| formula | space group | theory | in-plane (ab) hole effective mass [m₀] | hole effective mass along the c axis [m₀] |
|---|---|---|---|---|
| KAlSiS4 | I-4, no. 82 | r2SCAN+rVV10 | 3.0 | 3.4 |